First-principles data

We ran PBEsol (partly with r2SCAN force constants) + T-matrix and Boltzmann transport on a H_i center in ZnTe (charge state -1, free-carrier scattering neglected) (remark: the same calculation in r2SCAN missed its lab check on dopants that give free carriers; the defect's scattering is probably a little low; rough, as an atom is too loosely held to be harmonic) and found that its lattice thermal conductivity at 300 K for a defect concentration of 1 × 10¹⁷ cm⁻³ is 21.1 W/(m·K), its κph (T = 300 K, n_def = 1 × 10¹⁸ cm⁻³) is 19.5 W/(m·K), its lattice thermal conductivity κl (300 K, 1e19 defects/cm³) is 15.1 W/(m·K), its κph (T = 300 K, N_def = 1 × 10²⁰ cm⁻³) is 7.54 W/(m·K) and its lattice part of the thermal conductivity at 300 K with 1 × 10²¹ defects per cm³ is 2.51 W/(m·K).

We ran r2SCAN+rVV10 on Zr(NEtMe)4 adsorbed on Si0.5Ge0.5(100), with OH on each dimer's Si and H on its Ge, on alternate sides of the row (undissociated, 0.41 molecules/nm²) (remark: one random arrangement of the alloy; at best metastable, as a reacted form is lower in r2SCAN+rVV10) and found that its adsorption-induced deformation energy of the surface is 0.24 eV, its E(adsorbate in adsorbed geometry) − E(relaxed free adsorbate) is 0.40 eV, its E_int between the deformed adsorbate and surface is -1.73 eV and its non-local van der Waals contribution to the adsorption energy is -0.72 eV.

We ran transition-state theory with Eckart tunneling on ωB97M-V//ωB97X-D3(BJ) on the gas-phase protolysis Pt(CH3)2CpF + HF → Pt(CH3)CpF2 + CH4 (remark: this method missed its lab check on rates; part of the path wasn't followed, so the barrier may be higher) and found that its high-pressure-limit log₁₀(reaction efficiency per collision) at 100 °C is -25.4, its high-pressure-limit log₁₀(reaction efficiency per collision) at 200 °C is -20.9, its high-pressure-limit log₁₀(reaction efficiency per collision) at 300 °C is -17.8 and its high-pressure-limit log₁₀(reaction efficiency per collision) at 400 °C is -15.7.

When an ordered monolayer of the phosphonic acid C12H24F3O3P (R-PO(OH)2 → RPO3H* + ½ H2, R = 12,12,12-trifluorododecyl) on clean copper (100) surface is calculated with r2SCAN+rVV10 on rev-vdW-DF2 geometries (remark: not checked against measurements; a small difference, which magnifies errors), the reaction energy ΔEr per molecule inserted into the monolayer (from 3.16 to 3.94 molecules/nm², negative if downhill) is -3.5 eV and the reaction energy ΔEr per molecule inserted into the monolayer (from 3.94 to 4.51 molecules/nm², negative if downhill) is -3.3 eV.